Calculated properties

compound  space group  case  functional  remark  result
oxidation by H2O2(aq) combined with F⁻ of the germanium-silicon bond in the Ge(SiH3)2(OH)-SiH3 cluster used to model SiGe  -  3 extra explicit H2O, preassociated etchant at 1 mol/L, multistep oxidation  ωB97M-V/SMD//B3LYP-D4  this method missed its lab check; ωB97M-V's barriers for Ge and SiGe are far above those from measured etch rates  ΔG‡(25 °C, largest rise from reactants or any earlier minimum) 69.5 kJ/mol; base-10 logarithm of the per-bond Eyring rate in s⁻¹ at 25 °C and a pre-associated etchant concentration of 1 mol L⁻¹ 0.6
polar o-phase (Pca21) Hf0.5Zr0.5O2 (111) film with 6 layers of metal ions and vacuum on both sides  -  polar axis c, Hf and Zr in alternate planes, 1×2 cell, with 2 × (OH⁻ added on the positive face and H⁺ added on the negative face), doped with 1 Si for Hf per 91 Å² cell, dopants in the outermost cation layer at the polarization's positive face  r²SCAN+rVV10  this method missed its lab check; includes a lasting rearrangement of the host  ΔE_seg of Si from the film centre (favourable if < 0) -1.589 eV per Si
TS2 for cleavage of the Si–Ge bond of the SiGe model cluster Si(GeH3)(OH)F-GeH3 by HF in water  -  3 further explicit waters, etchant at 1 mol/L, associative path; at this point: Si-Ge breaks  B3LYP-D4/C-PCM  -  silicon–germanium separation along the bond to the leaving group 3.361 Å; absolute value of the imaginary frequency 67 cm^-1
(V_O + H) complex near the SiO2/Si0.75Ge0.25(001) interface with Si0.75Ge0.25 coherently strained to Si  -  1.8 Å into the a-SiO2 from interface 1  TASK  one site in one model; shallow levels aren't counted; its depth differs with its charge  stable defect charge at E_F − E_V = 0, with E_V that of Si0.75Ge0.25 1 e; lowest-energy charge state with the Fermi level at the Si0.75Ge0.25 CBM -1 e
AuAl2  Fm-3m, no. 225  He(i) diffusion, via He–Al kick-out, He partial pressure 1 bar, dilute limit with compound formation ignored  RPBE + harmonic transition-state theory on rescaled r²SCAN geometries and vibrations  not checked against measurements  common logarithm of the permeability coefficient in atoms per metre per second at 100 °C -28.4; common logarithm of the permeability coefficient in atoms per metre per second at 400 °C -8.3; common logarithm of the permeability coefficient in atoms per metre per second at 800 °C 1.1
amorphous InGaZnO_x (In/Ga/Zn molar ratio 1/3/6)  -  Zn atom (bonded to 3 O and 1 H; to 4 O without the defect; 1.66 Å from the defect) at an O vacancy holding one H (charge -1; as H on metal; the missing O was bonded to 1 In, 1 Ga and 2 Zn; nearest metals Zn at 1.9 Å, Zn at 2.0 Å, Ga at 2.0 Å, In at 2.2 Å and Zn at 2.8 Å)  DFT (r2SCAN)  such values missed their lab check; a learned potential made the glass; it may ionize in a larger cell; metals trap two of the electrons, and in HSE06 such forms are almost never as stable as charge +1  ⁶⁷Zn NQCC (C_Q) -23.6 MHz; EFG asymmetry parameter η 0.32
a-InGaZnO4 (cooling rate 270 K/ps)  -  O atom (bonded to 2 In, 1 Ga and 1 Zn; 3.46 Å from the defect) at interstitial H (charge -1; as a hydroxyl; nearest metals In at 2.4 Å, In at 2.6 Å, Zn at 2.6 Å, Zn at 2.8 Å and Ga at 2.9 Å)  HSE06 on r²SCAN geometries  such values missed their lab check; a learned potential made the glass; it may ionize in a larger cell; metals trap two of the electrons, and in HSE06 such forms are almost never as stable as charge +1; includes a lasting rearrangement of the glass; the sign means little, as η is near 1  ¹⁷O quadrupolar coupling constant C_Q -3.14 MHz
BN  F-43m  N on B's site, charge +1, C3v symmetry  RPBE at r²SCAN's lattice  -  ⟨d(N–N)⟩ over 3 N neighbors of the defect N 1.470 Å
GaN  -  calcium atom occupying a gallium lattice site adjacent to a cadmium atom occupying a gallium lattice site, charge +1, spin 3/2, about C1 symmetry, nucleus: Ga with 4 N at 1.92 to 1.96 Å, 1.96 Å from the atom with the most spin, the lower in isotropic coupling's size of 2 such  PBEsol on HSE06 geometries  a state with opposed spins is lower; the ground state is unsure  ⁶⁹Ga quadrupole coupling constant 12.6 MHz; spin density integrated over the atom's Voronoi cell -0.001 electrons
reaction Al(CH3)3F* + ZrF3* → Al(CH3)2F* + Zr(CH3)F3* on Al-terminated D023-ZrAl3(110)  -  -  harmonic transition-state theory on RPBE//rev-vdW-DF2  the saddle is only one stage's, and another may be higher; DFT didn't follow the whole path  log10 of the forward rate constant in s⁻¹ at 200 °C, per site at unit coverages 8.9; log10 of the forward rate constant in s⁻¹ at 300 °C, per site at unit coverages 9.6; log10 of the forward rate constant in s⁻¹ at 400 °C, per site at unit coverages 10.2; log10 of the reverse reaction rate per site in s⁻¹ at unit coverages and 300 °C 4.8
CH3NH2* on Si-terminated Mo5Si3(110)  -  -  optB88-vdW//rev-vdW-DF2  the same calculation in rev-vdW-DF2 missed its lab check  surface binding energy of the adsorbate, E_b (negative if bound) -1.11 eV; E_f [CH4(g)/NH3(g)/H2(g) reference] -0.08 eV
the aqueous oxidation of the Si-C bond of Si(OSiH3)(OH)2-CH3 (a cluster model of a low-k organosilicate) by HO2⁻  -  3 further explicit waters, etchant at 1 mol/L, multistep oxidation  ωB97M-V/C-PCM//B3LYP-D4  this method missed its lab check; the change with temperature is unreliable; probably too high, as this functional overestimates saddles with a long O-O bond  base-10 logarithm of the per-bond Eyring rate in s⁻¹ at 80 °C and an etchant concentration of 1 mol L⁻¹ -6.0